Mo3PtSe8 in No. 148 by LDA -> net magnetization 0.26 μB per atom